First-principles data

Within r2SCAN+rVV10, monoclinic BaP2 in C2/m, monoclinic is found to have an E(VB) − E(VB−1) of 0.48 eV. Within r2SCAN+rVV10, orthorhombic Rb2AgSb in Cmcm, orthorhombic is found to have an E(VB) − E(VB−1) of 0.08 eV. triclinic C15H9BrMnN3O3 in P-1, triclinic was studied in r2SCAN+rVV10, where its E(VB) − E(VB−1) equals 0.01 eV. tetragonal Sr3CaCl4F4 in P4mm, tetragonal was studied in r2SCAN, where its E(VB) − E(VB−1) equals 0.00 eV. Within r2SCAN+rVV10, tetragonal Rb2TeI4 in I4/mmm, tetragonal is found to have an E(VB) − E(VB−1) of 0.57 eV. Within r2SCAN, orthorhombic CsLi2BS3 in Pnma, orthorhombic is found to have an E(VB) − E(VB−1) of 0.00 eV. triclinic KGaSn2F8 in P-1, triclinic was studied in r2SCAN, where its E(VB) − E(VB−1) equals 0.71 eV. Within r2SCAN, rhombohedral CuAsS2 in R-3, rhombohedral is found to have an E(VB) − E(VB−1) of 0.37 eV. Within r2SCAN+rVV10, C6H14N8O2 in C2/c is found to have an E(VB) − E(VB−1) of 0.00 eV. K2BaSn2S4 in C2/m was studied in r2SCAN+rVV10, where its E(VB) − E(VB−1) equals 1.34 eV. monoclinic Li3PrPm2Te6 in C2/m, monoclinic was studied in r2SCAN+rVV10, where its E(VB) − E(VB−1) equals 0.09 eV. Within r2SCAN+rVV10, trigonal Rb3NaMg2Br8 in P-3m1, trigonal is found to have an E(VB) − E(VB−1) of 0.01 eV. Within r2SCAN+rVV10, monoclinic Ba2AgAlS4 in P21/c, monoclinic is found to have an E(VB) − E(VB−1) of 0.00 eV. C4H4CdN4O6 in P21/c was studied in r2SCAN+rVV10, where its E(VB) − E(VB−1) equals 0.00 eV. Within r2SCAN+rVV10, TlAsO3 in P-31c is found to have an E(VB) − E(VB−1) of 1.15 eV. K2InAsCl6 in R3 was studied in r2SCAN+rVV10, where its E(VB) − E(VB−1) equals 2.76 eV. triclinic C16H16N2O3S in P-1, triclinic was studied in r2SCAN+rVV10, where its E(VB) − E(VB−1) equals 0.04 eV. monoclinic CuAlTeS in Cc, monoclinic was studied in r2SCAN, where its E(VB) − E(VB−1) equals 0.17 eV. cubic Ba2ZrSnO6 in Fm-3m, cubic was studied in r2SCAN, where its E(VB) − E(VB−1) equals 0.00 eV. orthorhombic K2BiF5 in Pnma, orthorhombic was studied in r2SCAN, where its E(VB) − E(VB−1) equals 0.00 eV. Within r2SCAN, Y3TaO7 in P-1 is found to have an E(VB) − E(VB−1) of 0.01 eV. Within r2SCAN, cubic HfRuZn4 in F-43m, cubic is found to have an E(VB) − E(VB−1) of 1.08 eV. triclinic C12H8S4 in P-1, triclinic was studied in r2SCAN+rVV10, where its E(VB) − E(VB−1) equals 0.08 eV. monoclinic Ba2Pt3O8 in C2/m, monoclinic was studied in r2SCAN, where its E(VB) − E(VB−1) equals 0.49 eV.